Computed values

HgBeSe$_{2}$ in I$\bar{4}$2d was studied in r2SCAN with spin–orbit coupling, where its undoped conductivity over relaxation time (a, 900 K) equals 0.0018 ×10¹⁸ per Ω m s and its undoped conductivity over relaxation time (c, 900 K) equals 0.0014 ×10¹⁸ per Ω m s.